Relaxed structures from a DFT study of Ge on Zn's site in ZnTe (F-43m)

They can include metastable forms and reference structures, such as a clean host or a free molecule. Learned potentials proposed many of the starting structures, and made any amorphous part.

A periodic cell (GeTe128Zn127), relaxed in r2SCAN:
256
Lattice="-12.2286 12.2286 12.2286 12.2286 -12.2286 12.2286 12.2286 12.2286 -12.2286" pbc="T T T"
Zn 12.228 9.171 -9.173
Te 10.699 10.701 -7.645
Te 7.644 13.756 -7.641
Zn 9.127 9.175 -6.158
Te 10.577 7.521 -4.708
Te 4.586 7.642 -4.586
Te 7.64 10.701 -4.586
Te 4.584 13.758 -4.585
Zn 12.228 3.055 -3.057
Zn 3.057 6.114 -3.057
Zn 9.127 6.07 -3.054
Zn 15.329 6.07 -3.06
Zn 6.111 9.171 -3.057
Ge 12.228 9.172 -3.057
Zn 3.057 12.229 -3.057
Zn 9.127 12.272 -3.06
Zn 6.094 15.306 -3.058
Te 1.527 1.528 -1.528
Te 7.642 1.528 -1.529
Te 13.758 1.53 -1.527
Te 4.584 4.585 -1.529
Te 10.699 4.584 -1.527
Te 16.845 4.555 -1.521
Te 1.53 7.646 -1.532
Te 7.64 7.642 -1.527
Te 4.586 10.701 -1.527
Te 1.528 13.757 -1.53
Te 7.611 13.788 -1.521
Te 4.573 16.827 -1.527
Te 1.525 19.875 -1.526
Te 13.879 7.521 -1.406
Te 10.577 10.822 -1.406
Zn 0 0 0.001
Zn 12.228 0.001 0
Zn 3.055 3.059 -0.002
Zn 9.17 3.055 0.001
Zn 15.29 3.05 0.005
Zn 6.111 6.114 0.001
Zn 12.225 6.071 0.044
Zn 3.057 9.172 0.001
Zn 9.127 9.168 0.044
Zn 6.106 12.233 0.005
Zn 3.054 15.287 -0.001
Zn -0.001 18.343 0.001
Te 1.529 -1.528 1.53
Te 13.756 -1.528 1.528
Te 19.87 -1.529 1.528
Te -1.529 1.529 1.528
Te 4.589 1.532 1.523
Te 10.7 1.528 1.53
Te 16.818 1.522 1.533
Te 1.529 4.598 1.516
Te 7.644 4.587 1.528
Te -1.529 7.644 1.528
Te 4.584 7.644 1.53
Te 10.699 7.642 1.531
Te 1.528 10.699 1.528
Te 4.579 13.761 1.533
Te 1.527 16.814 1.528
Te -1.53 19.871 1.53
Te 13.764 4.555 1.56
Te 7.611 10.707 1.56
Zn -0.002 3.077 3.037
Zn 0 15.266 3.037
Zn 12.228 -3.057 3.057
Zn 3.061 0.004 3.05
Zn 9.174 -0.001 3.056
Zn 15.284 -0.003 3.059
Zn 21.399 0.001 3.055
Zn 12.227 3.037 3.077
Zn 6.116 3.059 3.056
Zn 18.344 3.056 3.059
Zn -3.055 6.115 3.059
Zn 3.055 6.117 3.056
Zn 9.17 6.114 3.06
Zn 15.29 6.11 3.065
Zn -0.001 9.172 3.058
Zn 6.094 9.171 3.078
Zn 12.228 9.172 3.06
Zn -3.057 12.226 3.056
Zn 3.054 12.228 3.059
Zn 9.166 12.233 3.065
Zn 6.112 15.288 3.059
Zn 3.057 18.342 3.055
Te 7.644 -4.585 4.585
Te 13.757 -4.585 4.587
Te 4.617 -1.522 4.555
Te 10.699 -1.53 4.587
Te 16.813 -1.529 4.585
Te 7.649 1.532 4.582
Te 13.758 1.516 4.599
Te 1.535 1.56 4.555
Te -1.528 4.587 4.585
Te 4.589 4.592 4.582
Te 10.7 4.585 4.587
Te 16.818 4.582 4.592
Te -4.574 7.642 4.599
Te 1.527 7.643 4.587
Te 7.642 7.644 4.587
Te 13.758 7.642 4.585
Te -1.528 10.701 4.587
Te 4.572 10.701 4.599
Te 10.699 10.701 4.585
Te 1.527 13.756 4.585
Te 7.638 13.761 4.592
Te -1.536 16.783 4.555
Te 4.584 16.816 4.587
Te 1.529 19.871 4.584
Zn 6.116 -6.115 6.114
Zn 12.23 -6.106 6.122
Zn 3.101 -3.061 6.071
Zn 9.17 -3.057 6.114
Zn 15.286 -3.058 6.114
Zn -0.004 0.044 6.071
Zn 6.121 0.004 6.11
Zn 12.226 -0.008 6.122
Zn 18.34 0.001 6.114
Zn -3.058 3.059 6.114
Zn 3.061 3.064 6.11
Zn 9.174 3.059 6.115
Zn 15.284 3.056 6.117
Zn -6.113 6.115 6.117
Zn 0 6.113 6.114
Zn 6.115 6.117 6.116
Zn 12.228 6.114 6.114
Zn -3.05 9.173 6.123
Zn 3.049 9.17 6.123
Zn 9.171 9.172 6.114
Zn -6.116 12.226 6.116
Zn -0.001 12.23 6.114
Zn 6.112 12.228 6.117
Zn -3.062 15.279 6.11
Zn 3.057 15.284 6.114
Zn 0.003 18.299 6.071
Te 1.65 -1.406 7.521
Te 7.643 -7.644 7.644
Te 13.757 -7.642 7.645
Te 4.588 -4.587 7.642
Te 10.697 -4.582 7.647
Te 7.642 -1.528 7.642
Te 13.759 -1.532 7.647
Te -1.53 1.531 7.642
Te 10.699 1.528 7.644
Te 4.617 1.56 7.636
Te -4.587 4.587 7.644
Te 1.529 4.585 7.642
Te 7.655 4.598 7.642
Te 13.755 4.586 7.643
Te -7.644 7.644 7.643
Te -1.526 7.641 7.647
Te 4.584 7.642 7.644
Te 10.703 7.646 7.641
Te -4.586 10.701 7.645
Te 1.525 10.702 7.647
Te 7.643 10.699 7.643
Te 13.753 10.697 7.641
Te -1.53 13.758 7.642
Te 4.586 13.756 7.644
Te -4.618 16.783 7.636
Te 1.529 16.812 7.642
Zn 12.228 -9.171 9.172
Zn 9.17 -6.114 9.172
Zn 6.116 -3.057 9.172
Zn 12.228 -3.057 9.172
Zn 3.101 0.044 9.175
Zn 9.17 0 9.171
Zn -0.001 3.059 9.172
Zn 6.134 3.077 9.173
Zn 12.228 3.057 9.172
Zn -3.058 6.113 9.172
Zn 3.057 6.113 9.171
Zn 9.179 6.122 9.173
Zn 15.277 6.122 9.17
Zn -6.115 9.172 9.172
Zn 0 9.172 9.172
Zn 6.114 9.171 9.172
Zn 12.228 9.172 9.172
Zn -3.058 12.23 9.172
Zn 3.057 12.23 9.172
Zn 9.179 12.221 9.17
Zn -6.135 15.266 9.173
Zn 6.134 15.266 9.171
Te 10.699 -7.642 10.699
Te 7.642 -4.587 10.701
Te 4.588 -1.528 10.701
Te 10.697 -1.532 10.697
Te 1.529 1.531 10.701
Te 7.644 1.529 10.7
Te -1.53 4.585 10.701
Te 4.586 4.587 10.699
Te 10.701 4.586 10.701
Te -4.585 7.643 10.699
Te 1.525 7.641 10.697
Te 7.643 7.644 10.701
Te -7.644 10.699 10.701
Te -1.526 10.702 10.697
Te 4.584 10.7 10.699
Te 10.703 10.697 10.703
Te 7.655 13.745 10.702
Zn 9.173 -9.173 12.228
Zn 6.121 -6.119 12.233
Zn 12.226 -6.106 12.221
Zn 9.17 -3.057 12.229
Zn 6.116 0.001 12.23
Zn 12.23 -0.008 12.221
Zn -3.062 3.064 12.233
Zn 3.057 3.059 12.229
Zn 9.172 3.056 12.226
Zn -6.116 6.117 12.228
Zn -0.001 6.113 12.229
Zn 6.112 6.115 12.226
Zn -9.172 9.172 12.23
Zn -3.05 9.17 12.221
Zn 3.049 9.173 12.221
Zn 9.171 9.171 12.23
Zn -6.113 12.228 12.226
Zn 6.115 12.226 12.228
Zn 3.101 -3.054 12.273
Zn 0.003 0.044 12.273
Te 10.698 1.516 13.745
Te 4.573 7.641 13.745
Te -4.574 10.701 13.745
Te 7.649 -7.647 13.762
Te 4.617 -4.593 13.789
Te 1.529 -1.528 13.76
Te 7.644 -1.529 13.758
Te 4.584 1.527 13.756
Te -1.536 1.56 13.789
Te -4.59 4.592 13.761
Te 1.527 4.587 13.758
Te 7.639 4.582 13.751
Te -7.643 7.644 13.756
Te -1.528 7.642 13.757
Zn 6.134 -3.056 15.306
Zn 3.057 0.001 15.289
Zn 0.001 3.077 15.306
Zn 6.112 3.056 15.284
Zn -3.057 6.117 15.288
Zn 3.054 6.115 15.284
Zn 9.167 6.11 15.279
Zn -6.095 9.17 15.266
Zn 6.094 9.172 15.266
Te 4.586 -1.529 16.816
Te 1.527 1.529 16.816
Te 7.639 1.523 16.811
Te -1.53 4.598 16.827
Te 4.579 4.582 16.811
Te 7.611 7.636 16.783
Zn 3.057 -3.057 18.342
Zn -0.001 0 18.342
Zn -3.057 3.059 18.346
Zn 3.054 3.056 18.344
Zn 6.106 6.11 18.339
Te -1.528 1.528 19.872
Te 4.573 1.516 19.871
Zn 3.049 -0.008 21.402
